Ga₅AlAs₄Bi₂ (P3m1, no. 156) by r2SCAN -> lowest zone-center optical phonon frequency (negative if imaginary) 25.77 cm-1, mean phonon thermal conductivity κph at a temperature of 300 K 11.28 W m⁻¹ K⁻¹, phonon thermal conductivity κph in the plane normal to c at 300 K 14.60 W m⁻¹ K⁻¹, mean κ_lat of the monoisotopic crystal at T = 300 K 11.39 W m⁻¹ K⁻¹
YLuPBiO₈ (I4̄m2, no. 119) by r²SCAN+D3(BJ) -> lowest zone-center optical phonon frequency (negative if imaginary) 34.28 cm-1, orientationally averaged electronic relative permittivity εr,∞ 3.945, mean long-wavelength refractive index 1.986
SrPd₂In (P6₃/mmc, no. 194) by HSE06 -> lowest zone-center optical phonon frequency (negative if imaginary) 35.84 cm-1
CaAuZn2Si (I4mm), -2.4% uniaxial strain along [100] by HISS -> lowest zone-center optical phonon frequency (negative if imaginary) 95.09 cm-1
In₄AlPAs₄ (R3m, no. 160), -3% axial strain in the [112̄0] direction by PET-OMat-S (machine-learned potential) -> lowest zone-center optical phonon frequency (negative if imaginary) 32.61 cm-1
Sc3MgGa2 (P4/mmm), on the lattice of Sc3ZnGa2 by PBEsol -> lowest zone-center optical phonon frequency (negative if imaginary) 116.5 cm-1
ZrSi₂Ge₃ (P3m1, no. 156) by r2SCAN -> lowest zone-center optical phonon frequency (negative if imaginary) -30.01 cm-1
Sn₃SeS₅ (R3, no. 146) by r²SCAN+D3(BJ) -> lowest zone-center optical phonon frequency (negative if imaginary) 73.46 cm-1
BaSrTe₂ (R3m, no. 160) by PBEsol -> lowest zone-center optical phonon frequency (negative if imaginary) 75.58 cm-1
Y5SbAs4 (Immm), on the lattice of Sc5SbAs4 by SevenNet-0 (machine-learned potential) -> lowest zone-center optical phonon frequency (negative if imaginary) 51.40 cm-1
PtIr2Cu3 (P-6m2), +1.5% biaxial strain in the (0001) plane by r2SCAN -> lowest zone-center optical phonon frequency (negative if imaginary) 42.44 cm-1
CaRuGa₂ (P4/mmm, no. 123) by SOGGA11 -> lowest zone-center optical phonon frequency (negative if imaginary) 126.6 cm-1
CsCl-type ruthenium monosilicide (Pm3̄m, no. 221), +1.12% shear, axes [110] and [001] by r2SCAN -> lowest zone-center optical phonon frequency (negative if imaginary) 222.4 cm-1
ScPd₂Cu (I4/mmm, no. 139) by HSE06 -> lowest zone-center optical phonon frequency (negative if imaginary) 121.7 cm-1
Ba₂CuAgCd₂S₅ (Cm, no. 8), biaxial ε∥ = +0.75%, (001) plane by PBEsol -> lowest zone-center optical phonon frequency (negative if imaginary) 41.08 cm-1
Ba3S2Se (P-3m1) by PBEsol -> lowest zone-center optical phonon frequency (negative if imaginary) 63.46 cm-1, orientationally averaged electronic relative permittivity εr,∞ 5.189, mean long-wavelength refractive index 2.278, birefringence (ne − no) -0.003